Computed values

In4GaAl3N8 (Cm), neutral In vacancy (site 4 of 4), 32-atom cell by r2SCAN -> total spin moment m$_s$ of the cell 3 μ_B, highest spin moment of any atom 0.664 μ_B
MgPtPdGe (F-43m), (110) surface, 6.6 Å film by r2SCAN -> average nearest-neighbour interatomic distance 2.626 Å, height difference between the highest and lowest nuclei in the film 4.870 Å, shortest interatomic distance d$_{min}$ 2.552 Å
AsCd$_3$Se$_3$Te$_5$Zn$_6$ (Cm), far pair by SOGGA (remark: doubtful: it includes the strain energy of another functional's geometry) -> pair interaction energy (negative = attractive) 0.015 eV
Al5S8 (F-43m) by PBEsol -> DOS near E$_F$ (about ±0.4 eV) 0.413 states/eV per atom
AuKTe$_2$ (P4/mbm), As substitutional on Te, 1 in 16 by evGW0@r²SCAN -> calculated largest E$_g$ near the Fermi energy 1.112 eV, calculated E$_{LUMO}$ − E$_{HOMO}$ 1.112 eV
(100) CoNiPt$_2$ surface (I4/mmm), 5.7 Å film by PBEsol -> calculated electronic band gap 0.00 eV
AlBiO$_3$, (001) slab, about 10 Å thick (on the ordered crystal's own axes), with Y for the outermost Bi by LDA -> ionization energy 5.98 eV
NbPd, (100) slab, about 9 Å thick (on the ordered crystal's own axes), with Hf for the outermost Nb by HSEsol -> work function φ 4.18 eV
Hf4NbC2N3 (I4mm), (110) surface, 9.0 Å film by optPBE-vdW -> work function φ 2.87 eV
wurtzite-derived N$_4$WZn$_3$, Bi substitutional on Zn (site 2 of 2), 1 in 12 by HSE06 -> substitutional energy 4.19 eV
In$_2$Ir$_5$Sn$_5$ (I4mm), neutral Sn vacancy defect (site 1 of 2), 36-atom cell, from the pure elements by HSE06 (remark: doubtful: it includes the strain energy of another functional's geometry) -> energy of formation 3.43 eV
CrRbSe$_4$Sn (Pm), neutral Se vacancy defect (site 2 of 4), 28-atom cell by PBEsol+DMFT -> largest long-lived d-shell local moment in the paramagnetic state 3.885 μ_B, maximum equal-time d-shell moment 4.009 μ_B
MgNi$_2$Sc$_3$ (P4/mmm) by r2SCAN -> unit-cell edge length a 3.167 Å, unit cell dimension c 10.92 Å, ρ$_{calc}$ 4.192 g/cm³, average nearest-neighbour interatomic distance 2.781 Å, shortest interatomic distance d$_{min}$ 2.692 Å
Ag$_2$S$_2$SnTe$_2$Zn (Fmm2), neutral interstitial Ne, 32-atom cell, from the pure elements by r2SCAN -> energy of formation 0.89 eV
Fe$_2$Mn$_5$ (C2/c) by PBEsol -> shortest interatomic distance d$_{min}$ 2.362 Å
Mg2Pd5Al (Pbam), (100) surface, 10.8 Å film by PBEsol -> specific surface energy 1.74 J/m2
FeRh$_3$Sc$_4$ (I4/mmm) by r2SCAN -> volume per atom 16.1 Å³ per atom
Pd5SnSe (P4/mmm), neutral Sn-on-Pd antisite (11-fold site), 28-atom cell, from the pure elements by rev-vdW-DF2 (remark: doubtful: it includes the strain energy of another functional's geometry) -> energy of formation 1.32 eV
CdPb$_4$Te$_5$ (C2/m), Sn substitutional on Pb (site 2 of 2), 1 in 12 by PBEsol -> substitutional energy 0.17 eV
(001) SnTi$_2$ surface (Cmcm), 11.1 Å film by r²SCAN+D3(BJ) -> calculated electronic band gap 0.00 eV
NbW (Amm2) by r2SCAN -> unit-cell edge length a 4.561 Å, lattice constant b 3.216 Å, unit cell dimension c 13.74 Å, ρ$_{calc}$ 13.68 g/cm³, average nearest-neighbour interatomic distance 2.754 Å, shortest interatomic distance d$_{min}$ 2.722 Å
Au4In3Sn3Sb2 (Cm), neutral Au vacancy (next to 5 In and 3 Sb), 36-atom cell, from the pure elements by PET-OMAD-S (machine-learned potential) -> energy of formation 0.86 eV
Al$_3$Hf$_4$ (Cmmm), neutral interstitial C, 28-atom cell by PBEsol -> DOS near E$_F$ (about ±0.4 eV) 0.530 states/eV per atom
Nb$_2$RuV$_3$ (Cmmm) by LAK (remark: doubtful: it includes the strain energy of another functional's geometry) -> formation energy -0.13 eV atom⁻¹
(110) Cu$_2$FeSc$_8$ surface (C2/m), 4.5 Å film by r2SCAN -> specific surface energy 1.33 J/m2
Ga$_2$PdSiSr (C2) by PBEsol -> volume per atom 18.9 Å³ per atom
Co$_2$Sc (Fd$\bar{3}$m), neutral Co vacancy defect, 24-atom cell by r2SCAN -> DOS near E$_F$ (about ±0.4 eV) 0.796 states/eV per atom, spin polarisation near the Fermi level -43.92 %, total spin moment m$_s$ of the cell 16.11 μ_B, highest spin moment of any atom 1.580 μ_B
FeGeOS (P212121), (010) surface, 3.6 Å film by r2SCAN -> DOS near E$_F$ (about ±0.2 eV) 0.461 states/eV per atom, spin polarisation near the Fermi level 38.15 %, highest spin moment of any atom 2.158 μ_B
Cd$_2$HgMg$_3$S$_6$ (P3m1) by HSE06 -> calculated largest E$_g$ near the Fermi energy 2.067 eV, calculated E$_{LUMO}$ − E$_{HOMO}$ 2.067 eV
HfS$_3$Te$_3$Zr$_2$ (P1), isolated sheet, 1 layer by LDA (remark: doubtful: it includes the strain energy of another functional's geometry) -> formation energy -1.18 eV atom⁻¹
ordered Mg$_{0.25}$Cd$_{0.5}$Hg$_{0.25}$Te (Pm), neutral interstitial Mg, 32-atom cell, from the pure elements by PBEsol+D3(BJ) (remark: doubtful: it includes the strain energy of another functional's geometry) -> energy of formation -0.75 eV
FrRbSb$_3$ (Fmmm), Si substitutional on Sb (site 1 of 2), 1 in 18 by r2SCAN -> unit-cell edge length a 9.616 Å, lattice constant b 11.10 Å, unit cell dimension c 17.94 Å, average bond length at the dopant site (2 nearest neighbors) 2.526 Å, volume change per atom -0.732 %